Task: estimate the HISS result for the iridium aluminum germanide Ir5Al4Ge [P4/mmm, #123] (-2% [110] uniaxial strain).
Answer: density of states within about 0.2 eV of the Fermi level 0.167 states/eV per atom and uniaxial stress, positive in tension -6.537 GPa

Q: What does DFT-HSE06 give for Ca2Co3Pt intermetallic [R-3m, #166] (remark: doubtful: the run may have ended in a false, metastable or unconverged electronic or spin state)?
A: The density of states within about 0.2 eV of the Fermi level is 0.395 states/eV per atom, the spin polarisation near the Fermi level is -49.51 % and the largest spin moment on one atom is 2.004 μB.